Computed values

Y<sub>2</sub>O<sub>3</sub>(111) (bixbyite, hydroxylated, bridging OH: 3.1 nm⁻²), surface Y atom (bonded to 5 O, and to Cl of the adsorbate; 1.5 Å below the adsorbate-free surface's top heavy atom) beside reacted MoO2Cl2 (split into ClMoO2 (on O and Y) and Cl (on Y)), θ = 0.52 nm⁻²
functional: HSE06 ΔSCF on r2SCAN+rVV10 geometries
remark: its lab check passed, but had no case like this; its calibration, in a metal, may not carry over; other products may be lower; less sure for a transition metal in a compound
binding energy E<sub>b</sub> of the yttrium 3d5/2 level with respect to the vacuum level of the surface without adsorbates (calibrated to one measured line): 160.52 eV